Computed values

| Compound | System | Theory | Remark | Result |
|---|---|---|---|---|
| t-phase Hf0.5Zr0.5O2 (P42/nmc) doped with 6.25% V (cation-site basis) and 3.12% N (anion-site basis) | stress-free, Hf15Zr15V2O62N2 SQS supercell, one configuration | r2SCAN | the same calculation in r2SCAN+rVV10 missed its lab check | energy difference from the polar Pca2_1 phase, E − E(Pca2_1) 24.2 meV per formula unit |
| OH-terminated amorphous SiO2 (4.1 OH nm⁻²) | reaction [C4H9O3P]H* + HfI4 → [C4H9O3P]HfI3* + HI at a full inhibitor layer of butylphosphonic acid (bound by BuPO3H2 + OH* → PC4H10O3* + H2O; 3.4 per nm²), less one molecule per cell,, 1.45 nm² of surface per supercell | rev-vdW-DF2//r²SCAN+rVV10 | not checked against measurements; a chelated product may be lower; one patch of a glass that a learned potential made; the slab has a lower form | net reaction energy with reactants and products at infinite separation -0.86 eV |
| CH3O adsorbed on Ni/Si-terminated NiSi(111) | slab area 1.16 × 10⁻¹⁴ cm² per cell | rev-vdW-DF2 | not checked against measurements; the surface itself rearranges | E_f/adsorbate (mean) at 8.6 per nm², gas references CH4, H2O and H2 0.18 eV |
| bare TiN(100) | reaction Ru(EtCp)2 → C14H17Ru* + H* (by C-H scission, on the surface's metal atoms; Ru(EtCp)2 = bis(ethylcyclopentadienyl)ruthenium) at a full inhibitor layer of butanethiol (bound by BuSH → C4H9S* + ½ H2; 5.6 per nm²), 1.78 nm² cell | r²SCAN+rVV10 | not checked against measurements; from a constrained structure, not a true saddle; its electronic state is in doubt; the inhibitors move aside, over an unknown barrier; the reference layer relaxed to a lower form | activation barrier from the adsorbed state 4.28 eV |